PbCuNiF<sub>6</sub> in #163
functional: HSE06
theoretical band gap: 4.0 eV

YGaPo<sub>2</sub> in #166
functional: HSE06
theoretical band gap: 0.3 eV

SrAuGa in P63/mmc
functional: r2SCAN
theoretical band gap: 0.0 eV

Sr<sub>3</sub>Sn<sub>2</sub>VO<sub>9</sub> in #12
functional: HSE06
theoretical band gap: 3.0 eV

SnGe<sub>2</sub>TeSe<sub>2</sub> in #36
functional: r2SCAN+rVV10
theoretical band gap: 0.6 eV

SrAg<sub>2</sub>GeSe<sub>4</sub> in #23
functional: HSE06
theoretical band gap: 0.7 eV

AlCr<sub>4</sub>Se<sub>8</sub> in #216
functional: HSE06
theoretical band gap: 0.0 eV

Li<sub>4</sub>MgGe<sub>2</sub>S<sub>7</sub> in #9
functional: HSE06
theoretical band gap: 3.8 eV
experiment: Li4MgGe2S7 (monoclinic): band gap = 4.12 eV

FrYPo<sub>2</sub> in #194
functional: r2SCAN+rVV10
theoretical band gap: 1.4 eV

NiNCl<sub>2</sub> in #12
functional: HSE06
theoretical band gap: 4.2 eV

Ni<sub>5</sub>AlP in #123
functional: r2SCAN
theoretical band gap: 0.0 eV

RaPaO2N in P4/mmm
functional: r2SCAN
theoretical band gap: 2.1 eV

ZrSeS in #156
functional: HSE06
theoretical band gap: 1.3 eV
experiment: ZrSeS (P-3m1): band gap = 1.46 eV (single crystal, n-type, approximate)

pyrophanite (manganese(II) titanate)
functional: HSE06
theoretical band gap: 3.6 eV

KAuPSeS<sub>2</sub> in #12
functional: HSE06
theoretical band gap: 2.2 eV

C<sub>18</sub>H<sub>20</sub>N<sub>2</sub> in #14
functional: HSE06
theoretical band gap: 4.3 eV

NaGaCl<sub>2</sub>F<sub>2</sub> in #63
functional: HSE06
theoretical band gap: 5.7 eV

CsTmCoS3 in Cmcm
functional: HSE06
remark: 4f levels left out
theoretical band gap: 2.5 eV

NiMn<sub>3</sub>Sn<sub>2</sub>(PO<sub>4</sub>)<sub>6</sub> in #1
functional: HSE06
theoretical band gap: 1.5 eV

YMg2GeN in P4/mmm
functional: HSE06
theoretical band gap: 0.0 eV

ZnSb<sub>2</sub>O<sub>3</sub>Cl<sub>2</sub> in #62
functional: HSE06
theoretical band gap: 5.0 eV

ordered ZrGe<sub>0.25</sub>Si<sub>0.75</sub> in #6
functional: HSE06
theoretical band gap: 0.0 eV

lithium superoxide in #14
functional: r2SCAN
theoretical band gap: 0.0 eV

Na<sub>3</sub>Ni<sub>2</sub>OsO<sub>6</sub> in #12
functional: HSE06
theoretical band gap: 2.5 eV

Sc2Ni2In in P4/mbm
functional: r2SCAN
theoretical band gap: 0.0 eV

RbLiPuCl<sub>5</sub> in #15
functional: r2SCAN+U
theoretical band gap: 2.0 eV

C<sub>16</sub>H<sub>12</sub>Cl<sub>2</sub>HgN<sub>4</sub>O<sub>2</sub> in #2
functional: HSE06
theoretical band gap: 2.9 eV

NiPdTe<sub>3</sub> in #36
functional: r2SCAN
theoretical band gap: 0.0 eV

Sc(SeO<sub>3</sub>)(OH) in #2
functional: r2SCAN
theoretical band gap: 4.5 eV

C19H18N2O in Cc
functional: HSE06
theoretical band gap: 2.8 eV

double perovskite barium indium niobate
functional: HSE06
theoretical band gap: 5.1 eV

BaNi<sub>6</sub>Ga<sub>4</sub> in #187
functional: r2SCAN
theoretical band gap: 0.0 eV